Computed values

Within harmonic transition-state theory on optB88-vdW//rev-vdW-DF2, the reaction Al(acac)(CH3)2* → Al(acac)(CH3)* + CH3* on Rh(211) (acac: acetylacetonate) (remark: the same calculation in rev-vdW-DF2 missed its lab check on barriers; an earlier saddle may be higher) is found to have a log10 of the forward rate constant in s⁻¹ (200 °C) of 13.0, a log10 of the forward rate constant in s⁻¹ (300 °C) of 12.9, a log10 of the forward rate constant in s⁻¹ (400 °C) of 12.8, a log10 of the backward rate constant in s⁻¹ (300 °C, per site at unit coverages) of 3.9 and a log10 of the reaction probability per collision from the gas (300 °C) of 0.0. an isolated pair of neutral He and Ba atoms (lowest electronic state found, relative to the separate atoms) was studied in scalar-relativistic r²SCAN (remark: not checked against measurements), where its interaction energy (0.8 Å apart) equals 69.71 eV, its interaction energy (0.9 Å apart) equals 46.65 eV, its interaction energy (1 Å apart) equals 32.31 eV, its interaction energy (1.1 Å apart) equals 22.98 eV, its interaction energy (1.2 Å apart) equals 16.58 eV and its interaction energy (1.3 Å apart) equals 12.01 eV. Gd in place of Hf paired with a vacancy of O at the 180° domain wall on (010) in polar orthorhombic (Pca21) HfO2 (with the tetragonal pattern kept and the polar layers in register, charge +1, defect at (0, 0, 0) and (0.25, -0.25, -0.25) of the non-polar parent's cell, 3-fold O site, one defect per 53 Å² of wall) was studied in PBEsol on r²SCAN+rVV10 geometries (remark: not checked against measurements; the defect's form is only metastable; uncorrected for its images' field, which can attract the wall; the defect changes its form as the wall passes), where its size of its energy difference between the two domains equals 0.151 eV. Cleavage along a (100) plane doped with As at Si sites in Si (silicon) in No. 227 (Γ_As = 1.69 nm⁻² (1 per 4 primitive 2D cells), cell charge q = 0, cleaved between atomic planes spaced by 1.36 Å) was studied in r2SCAN meta-GGA (remark: not checked against measurements), where its change in the relaxed work of separation per As atom (its segregation energy from the crystal to the new surface, negative if it embrittles) equals -1.68 eV, its relative change in the relaxed work of separation (from the pure crystal's) equals -15.5 % and its relaxed work of separation (both faces together) equals 2.47 J/m². Within r²SCAN+rVV10, Ru(0001) under 1.5% of biaxial compression is found to have a work function of 5.23 eV. the scandium–rhodium neutral-atom pair in isolation (state: lowest found, energy reference: free atoms) was studied in scalar-relativistic PBE0 (remark: not checked against measurements), where its interaction energy (0.25 Å apart) equals 9776.1 eV, its interaction energy (0.3 Å apart) equals 6516.8 eV, its interaction energy (0.35 Å apart) equals 4374.7 eV, its interaction energy (0.4 Å apart) equals 3049.1 eV, its interaction energy (0.45 Å apart) equals 2195.3 eV and its interaction energy (0.5 Å apart) equals 1618.4 eV. Within HSE06 hybrid DFT, the divacancy in α-germanium (at the measured lattice, charge -2, spin 1, about C2h symmetry, nucleus: Ge with 4 Ge at 2.45 to 2.52 Å, 2.52 Å from the atom with the most spin, mean of 4 alike) (remark: the ground state is unsure; probably depends on the cell's size; the isotropic part lacks core polarization) is found to have an isotropic ⁷³Ge hyperfine coupling a of -6.41 MHz and an axial ⁷³Ge hyperfine coupling b (A∥ = a + 2b) of -1.01 MHz. the homogeneous gas reaction in which Rh(CH2CHCH2)(CO) oxidatively adds Si2H6 to afford Rh(CH2CHCH2)(SiH3)2(CO) was studied in ωB97M-V//ωB97X-D3(BJ), where its Eckart tunneling factor at the highest transition state (100 °C) equals 1, its Eckart tunneling factor at the highest transition state (200 °C) equals 1, its Eckart tunneling factor at the highest transition state (300 °C) equals 1 and its Eckart tunneling factor at the highest transition state (400 °C) equals 1. One He atom in Si4O5N2 in non-crystalline form was studied in PBE0-D3(BJ) on r²SCAN+rVV10 geometries (remark: not checked against measurements; a learned potential made the glass), where its solution energy at the lowest site (from the free gas, negative if bound, median over 5 cells) equals -0.04 eV. the aqueous cleavage of the Si-O bond of Si(OH)-O at a corner of the cube Si8O12, whose other corners bear H (a cluster model of SiO2) by HF2⁻ (extra explicit waters: 3, etchant: 1 M, mechanism: associative) was studied in B3LYP-D4/C-PCM (remark: this method missed its lab check), where its Gibbs energy rise at 25 °C (between the two points that set ωB97M-V's barrier) equals 62.7 kJ/mol. Within HSE06 on r²SCAN+rVV10 geometries, Al-doped rutile TiO2 with 2 Al replacing Ti and 1 O vacancy per 8 formula units (lowest-energy configuration found, (001) film epitaxially strained to RuO2, space group Cm) (remark: not checked against measurements) is found to have a calculated band gap of 3.85 eV. gaseous BaH (name: barium monohydride) was studied in ωB97X-D3(BJ), where its Hirshfeld charge on the Ba atom equals 0.37 e, its Hirshfeld charge on the H atom equals -0.37 e, its Hirshfeld spin population on the Ba atom equals 0.98 and its Hirshfeld spin population on the H atom equals 0.02. Within HSE06 hybrid DFT, a nitrogen substitutional on oxygen adjacent to an aluminum substitutional on indium in c-indium(III) oxide (ground-state configuration in each charge state) (remark: not checked against measurements) is found to have a relaxation volume (charge +1, Fermi level at the valence band top) of -8.6 Å³, a relaxation volume (charge +1, Fermi level at the conduction band bottom) of -2.7 Å³, a slope of the formation energy with tensile biaxial strain in the (001) plane (charge +1, Fermi level at the valence band top, minimum over orientations) of 45 meV/%, a slope of the formation energy with tensile biaxial strain in the (001) plane (charge +1, Fermi level at the valence band top, maximum over orientations) of 171 meV/%, a slope of the formation energy with tensile strain under uniaxial stress along [110] (charge +1, Fermi level at the valence band top, minimum over orientations) of -6 meV/% and a slope of the formation energy with tensile strain under uniaxial stress along [110] (charge +1, Fermi level at the valence band top, maximum over orientations) of 94 meV/%. the gas-phase reaction HfCpCl3 + cyclo[CH2SiH2CH2SiH2] → Hf(CH2SiH2CH2SiH2(cyclo[CHCHCHCHCH]))Cl3 (second reactant: a molecular model of a carbosilane ring of two Si; surface modeled: a low-k organosilicate) was studied in transition-state theory with Eckart tunneling on ωB97M-V//ωB97X-D3(BJ) (remark: not checked against measurements; another of the model's groups binds in the highest saddle, which may lie too low), where its log10 of the reaction probability per collision (100 °C, high-pressure limit) equals -36.9, its log10 of the reaction probability per collision (200 °C, high-pressure limit) equals -30.5, its log10 of the reaction probability per collision (300 °C, high-pressure limit) equals -26.4 and its log10 of the reaction probability per collision (400 °C, high-pressure limit) equals -23.4. the hydrolytic cleavage in water, aided by HF, of the silicon–fluorine bond of fluorinated SiO2 modeled as a Si(OSiH3)2(OH)–F cluster (extra explicit waters: 3, etchant: 1 M, mechanism: associative, path: alternative to the lowest found) was studied in LC-ωPBE-D3(BJ)/SMD//B3LYP-D4 (remark: this method missed its lab check), where its Gibbs energy barrier at 25 °C (largest rise from the reactants or any minimum reached first) equals 82.0 kJ/mol. An N atom (in C6H17N2OZr; bonded to 2 C and Zr) of the adsorbed product of the step O-Zr(NEtMe)3* + H2O → O-Zr(NEtMe)2(OH)* + HNEtMe (earlier: Zr(NEtMe)4 binds at O-H and loses NEtMe as HNEtMe) on hydroxylated m-ZrO2(-111) at a bridging OH coverage of 4.5 nm⁻² (surface coverage 0.75 nm⁻²) was studied in HSE06 ΔSCF on r²SCAN+rVV10 geometries (remark: not checked against measurements; the product may have lower forms), where its core-level N 1s binding-energy shift (relative to N bonded to 2 C and Zr in gaseous Zr(NEtMe)4) equals -0.30 eV.